{"formula": "rhombohedral Al₆AsP₅", "sg": "No. 146", "xc": "r²SCAN", "volume [Å³ per atom]": 20.9}